Ba-W co-doped m-Hf0.5Zr0.5O2 (P21/c), 6.25 cat% Ba and 6.25 cat% W, unstressed, disorder represented by a single Hf14Zr14Ba2W2O64 quasirandom cell / LDA (remark: not checked against measurements) / min(apc, bpc, cpc) 5.120 Å / intermediate pseudocubic lattice constant 5.182 Å / largest of the three pseudocubic cell lengths 5.294 Å
clean Mo(100) surface, recoil ejection of Mo from the surface, θ = 25° from the outward normal, φ random over open azimuths, highest atom Mo with 9 Mo-Mo surface bonds, ER = 8.699 eV, 0.79 nm² cell, T = 0 K, one trajectory / r2SCAN molecular dynamics / height gained by the molybdenum atom after 14.05 fs 0.52 Å / height gained by the molybdenum atom after 30.96 fs 1.07 Å / height gained by the molybdenum atom after 46.84 fs 1.54 Å / height gained by the molybdenum atom after 67.02 fs 2.06 Å / height gained by the molybdenum atom after 88.89 fs 2.54 Å / height gained by the molybdenum atom after 115.78 fs 3.05 Å
Ir_Si in TaSi2(10-12) (Si-terminated, top-plane site), off-site relaxation of Ir / BEEF-vdW on rescaled rev-vdW-DF2 geometries (remark: the same calculation in rev-vdW-DF2 missed its lab check on pure metals) / formation energy of substitutional Ir on the Si site (referenced to the elemental solids) 1.30 eV / E_seg (vs. equivalent site 4.2 Å deep, negative when this site is preferred) 0.04 eV
zinc-blende ZnSe, strontium on the zinc site, μi = μi(pure element) for every species / rev-vdW-DF2 with HSE06 band edges (remark: not converged with the cell's size; not checked against measurements) / midgap formation energy -0.79 eV / favoured charge state with the Fermi energy at the middle of the band gap 0.00 e
bare β-Si3N4(0001), F atom (in F4Mo; bonded to Mo; F-Mo 1.82 Å) of reacted MoF6 (split into F3Mo (on N) and 3 × F (on Si)), coverage 0.67 per nm² / PBEsol ΔSCF on r2SCAN+rVV10 geometries (remark: not checked against measurements; the surface is metastable, as it has a lower form; other products may be lower; less sure, as electrons probably drifted into a level that the hole pulls down) / F 1s binding energy shift relative to F bonded to Mo in gas-phase MoF6 -1.34 eV
amorphous indium gallium zinc oxide with an atomic ratio of In:Ga:Zn = 3:2:1, O atom (neighbours Ga at 1.81 Å (which has 4 O), Zn at 2.00 Å (4 O), In at 2.08 Å (5 O); 2.46 Å from the defect) at an O vacancy (charge +2; the missing O was bonded to 1 In, 1 Ga and 1 Zn; nearest metals In at 2.2 Å, Ga at 2.5 Å, Zn at 2.7 Å, Zn at 2.7 Å and In at 3.5 Å), 1 eV broadening, energies calibrated against the measured ZnO peak / LAK with a full core hole on r2SCAN geometries (remark: such values missed their lab check; a learned potential made the glass) / rising-edge energy at 0.25 Mb in the O K-edge absorption spectrum 531.41 eV / O K-edge XAS centroid (528–548 eV) 538.50 eV / O K-edge XAS peak position (1st of 2 peaks) 534.7 eV / E_peak (O K-edge XAS, 2nd of 2 peaks) 538.5 eV
additional H atom in a-Ru72B28, top of the lowest-barrier long-range migration path in one cell, ruthenium neighbors at 1.69, 1.70 and 1.78 Å / r2SCAN (remark: a learned potential made the glass) / Bader charge on H -0.20 e / H partial volume (approx.) 3.6 Å³ / largest shift in a host atom's position (one boron atom) 0.32 Å
interstitial H in amorphous In-Sn oxide (In:Sn = 5:1), 155-atom sample no. 3 / HSE06 (remark: a learned potential made the glass; the activation energy is too high, to judge by measurements on In-Ga-Zn oxides) / percolation barrier for migration, referenced to the deepest site, charge +1 1.43 eV
diamond(100)-(2×1), with one H on each dimer atom, etch step (*C)2(*CH)CH + H2O(g) → (*C)(*CH)CH(OH) + *CH (H2O breaking the C-C back bond), 1.01 nm² cell / transition-state theory on HSE06-D3(BJ)//r2SCAN+rVV10 with a ωB97M-V cluster correction (remark: r2SCAN+rVV10 missed its lab check on barriers) / log₁₀ of the barrier-crossing rate (s⁻¹ per free site) from the gas phase at 25 °C and 1 Torr -90.1 / log₁₀ of the barrier-crossing rate (s⁻¹ per free site) from the gas phase at 250 °C and 1 Torr -50.1 / log₁₀ of the barrier-crossing rate (s⁻¹ per free site) from the gas phase at 600 °C and 1 Torr -28.6 / log base 10 of the per-second reaction rate constant of the adsorbed species at 25 °C -83.8
clean Si0.25Ge0.75(001) with the 2×1 reconstruction, band of the antisymmetric As-H stretch of AsH2 bonded to Si (one mode per cell) at the reacting site after the step AsH3(g) → AsH2* + H* (at the two atoms of one dimer (bare Si and bare Si)), cell area 2.5 nm² / PBEsol (remark: not checked against measurements; the product may have lower forms) / infrared intensity I⊥ (per cell, field perpendicular to the surface plane) 1.3 km/mol
amorphous indium gallium zinc oxide with an atomic ratio of In:Ga:Zn = 1:2:1, O atom (neighbours In at 2.12 Å (which has 5 O), In at 2.18 Å (5 O), In at 2.19 Å (5 O), In at 2.23 Å (6 O); 2.71 Å from the defect) at an O vacancy (charge +2; the missing O was bonded to 2 In, 1 Ga and 1 Zn; nearest metals In at 2.3 Å, In at 2.5 Å, Ga at 2.5 Å, Zn at 2.5 Å and In at 3.3 Å), 1 eV broadening, energies calibrated against the measured ZnO peak / r2SCAN with a full core hole (remark: such values missed their lab check; a learned potential made the glass) / rising-edge energy at 0.25 Mb in the O K-edge absorption spectrum 531.41 eV / O K-edge XAS centroid (528–548 eV) 538.16 eV / O K-edge XAS peak position (1st of 2 peaks) 532.6 eV / E_peak (O K-edge XAS, 2nd of 2 peaks) 541.0 eV
niobium nitride (P-6m2, No. 187), iridium on the niobium site / RPBE on r2SCAN geometries (remark: not checked against measurements) / defect formation energy of dissolved Ir, chemical potentials fixed by bulk Ir and bulk Nb 4.36 eV
a-GaZnO (Ga:Zn = 1:1), Zn atom (neighbours O at 1.96, 2.04 and 2.35 Å; H at 1.60 Å; nearest metal Ga at 2.64 Å; 1.6 Å from the defect) at an O vacancy with one H 2.2 Å away (charge -1; as H on metal; the missing O was bonded to 1 Ga and 3 Zn; the metals nearest to the vacant site are Ga at 1.5 Å, Zn at 1.7 Å, Zn at 1.8 Å, Zn at 2.0 Å and Ga at 3.3 Å) / HSE06 on r2SCAN geometries (remark: such values missed their lab check; a learned potential made the glass; metals trap two of the electrons) / electric quadrupole interaction constant C_Q(⁶⁷Zn) -28.5 MHz / quadrupolar asymmetry parameter ηQ 0.68
Si0.5Ge0.5(100)-(2×1) slab with every dimer atom bonded to a single H, etch step F2(g) → F (on a further Si) + F (on its neighbour Si), with the surface's Si-Si and Ge-Si parted (the first reaction of F2 near the Ge-Si back bond of (*Si)2(*SiH)GeH), near the site: one Si atom starts bonded to Si at 2.36, Si at 2.36, Si at 2.39, Ge at 2.41 Å, 1.22 nm² cell / r2SCAN+rVV10 (remark: this method missed its lab check on barriers; another bond may react more easily; no saddle was found; one random arrangement of the alloy) / activation barrier from the start of the path 0.00 eV
RuSi (Pm-3m), Ta migration by the vacancy mechanism, on Si's site, paired with a vacancy of Si / PBEsol on r2SCAN geometries (remark: the same calculation in r2SCAN missed its lab check; may not be converged with the cell's size) / Ea for diffusion at constant cv 4.14 eV
yttrium and tantalum co-doped o-HfO2 (Pbcn), dopant contents 6.25% Y and 6.25% Ta of cation sites, in-plane lattice fixed to the polar phase's (001) plane at -2% biaxial strain, most stable orientation of this phase, one Hf28Y2Ta2O64 special quasirandom structure / HSE06 on r2SCAN+rVV10 geometries (remark: not checked against measurements) / energy relative to the polar o-phase (Pca2_1) film -48.8 meV per formula unit
aqueous cleavage of the Zn-O bond of Zn(OH)(H2O)2-OGa(OH)2(H2O) (a cluster model of an oxide of In, Ga, Zn or Sn, such as IGZO or ITO) by H2O2 (keeping its O-O bond), 1 M etchant, 3 more waters treated explicitly, bond from the metal to the incoming group forms first / ωB97M-V/SMD//B3LYP-D4 (remark: this method missed its lab check; includes the metal's uptake of water; the metal may hold too few waters; forms with a further bridge, which can be much lower, were left out) / G(reactant complex) − G(separated reactants) at 25 °C -8.2 kJ/mol / product-complex free energy at 25 °C, referenced to the free reactants 6.6 kJ/mol
Ag/Ir(111) (single adatom, 3% biaxial tensile strain) / r2SCAN+rVV10 (remark: this method missed its lab check on metal adatoms; the program warned about an electronic state) / adsorption energy referenced to the isolated gas-phase atom (negative if bound) -3.073 eV
reaction Cu(P(CH3)3)(Cp)* → Cu(Cp)* + P(CH3)3* on Cu(111) / harmonic transition-state theory on RPBE//rev-vdW-DF2 / log10 kb (s⁻¹ per site, unit coverages) at 300 °C 2.8 / log₁₀ of the surface reaction probability per collision from the gas phase at 300 °C -11.4
reaction Ti(CH3CH(CH3)O)4* + H* → Ti(CH3CH(CH3)O)3* + CH3CH(CH3)OH* on Si/Ti-terminated Ti5Si3(0001) / RPBE//rev-vdW-DF2 (remark: the program warned about an electronic state; the saddle is only one stage's, and another may be higher; a much lower path may exist; DFT didn't follow the whole path) / ΔE‡ from the separately adsorbed reactants 2.93 eV
clean (110) face of SnO2 in the rutile structure, F atom (in C5HF6O2; bonded to C; one of 6 alike) of reacted hexafluoroacetylacetone (enol) (split into C5HF6O2 (on Sn) and H (on O)), surface coverage 0.78 nm⁻² / r2SCAN+rVV10 (remark: other products may be lower) / interatomic distance between bonded F and C atoms 1.35 Å / height above the topmost non-hydrogen atom of the adsorbate-free surface 3.3 Å
alpha-beryllium oxide, oxygen vacancy defect, total magnetic moment 1 μB for q = +1 and 0 μB for q = 0 / HISS / generalised configuration coordinate offset ΔQ between the +1 and 0 charge states 1.46 amu^½ Å / maximum atomic displacement between charge states +1 and 0 0.28 Å
B3-type AlN with cation-site occupancies of 16.7% B and 16.7% Gd, unstressed, disorder represented by a single Al32B8Gd8N48 quasirandom cell / HSE06 on r2SCAN+rVV10 geometries (remark: not checked against measurements; 4f levels left out) / E_VBM − E_VBM(wurtzite), aligned at the anions 0.13 eV / conduction band minimum relative to that of the wurtzite phase, anion-aligned -0.33 eV
GaN:Bi (P6₃mc) with [Bi] = 6.1×10²⁰ cm⁻³ (1.39% of N sites), periodically repeated neutral dopants, lattice constants fixed at the undoped r2SCAN values, no SOC / LAK on r2SCAN geometries (remark: not checked against measurements; other states lie between the host-like edges) / computed bandgap from the top of the filled bands to the bottom of the empty bands in the doped cell, on the sampled k-mesh 1.676 eV